{"compound": "amorphous InGaZnO4 of low density (4.75 g/cm³)", "system": "O atom (neighbours Zn at 1.86 Å (which has 4 O), In at 2.11 Å (5 O), In at 2.17 Å (3 O); 2.92 Å from the defect) at an O vacancy holding one H (charge -1; as H on metal; the missing O was bonded to 2 In, 1 Ga and 1 Zn; nearest metals Zn at 2.1 Å, Ga at 2.2 Å, In at 2.6 Å, Ga at 3.2 Å and In at 3.2 Å)", "method": "LAK on r2SCAN geometries", "remark": "such values missed their lab check; a learned potential made the glass; it may ionize in a larger cell; metals trap two of the electrons, and in HSE06 such forms are almost never as stable as charge +1; includes a lasting rearrangement of the glass", "oxygen-17 quadrupolar coupling C_Q [MHz]": 4.07, "EFG asymmetry parameter η": 0.02}